First-principles data

formula; system; functional; remark; segregation energy from a substitutional site in bulk Al3Sc (negative if bound) [eV]
Mg substituting for Sc at the Σ11 (113)[1-10] symmetric tilt grain boundary in L12 Al3Sc; substituting for Sc 2.6 Å from the boundary plane, one solute atom per 1.11 nm²; r²SCAN; not checked against measurements; 0.00